First-principles data

formula & symmetry & functional & real permittivity ε′ at 633 nm & ε2 at 633 nm \\
\hline
SrCa2Pd8Pt & R-3m, no. 166 & DFT (r2SCAN) & -7.7 & 21 \\
La3Ir4Zn7 & C2/m, no. 12 & DFT (r2SCAN) & -1.7 & 24 \\
Pt4AuZn & P4/mmm, no. 123 & DFT (r2SCAN) & -12 & 20 \\
Ca3Rh2Ga4 & C2/m, no. 12 & DFT (r2SCAN) & -5.0 & 18 \\